Computed values

With r2SCAN, we obtain for Ag₁₃Ga₂ in P1̄, triclinic a K0 of 101 GPa.

Calculations on MoRu₂V₃ in P3̄m1, trigonal with r2SCAN yield a K0 of 264 GPa.